formula; symmetry; functional; mean electron mass [electron masses]
monoclinic Bi₄ScPaCa₂; P2/m, no. 10; r2SCAN+rVV10; 0.98
monoclinic Ti₄Lu₂O₁₁; C2/c, no. 15; DFT (r2SCAN); 5.20
rhombohedral Sb₂S₃O₁₂; R-3c, no. 167; DFT (r2SCAN); 1.50
BaPtPuS3; Cmcm; DFT (r2SCAN); 16.00
InPS4; C2221; r2SCAN+rVV10; 0.58
monoclinic HoSmK₂Te₄; P2/m, no. 10; r2SCAN+rVV10; 0.51
monoclinic CuBaBS₃; C2/m, no. 12; DFT (r2SCAN); 0.62
Rb2DyAcSe4; P2/m; r2SCAN+rVV10; 0.57
rhombohedral CmCoH₆; R-3m, no. 166; DFT (r2SCAN); 0.55
K3CeU2Te6; C2/m; r2SCAN+rVV10; 8.60
orthorhombic TbSeBr; Pmmn, no. 59; r2SCAN+rVV10; 0.82
monoclinic C₁₃H₁₆N₄O₅; Cc, no. 9; r2SCAN+rVV10; 34.00
trigonal GeAs₄Te₇; P-3m1, no. 164; r2SCAN+rVV10; 0.13
monoclinic HgKCl₃; C2/m, no. 12; r2SCAN+rVV10; 0.56
LiBaPO4; P63; DFT (r2SCAN); 0.59
tetragonal ZnSr₂O₂IBr; I4mm, no. 107; r2SCAN+rVV10; 0.41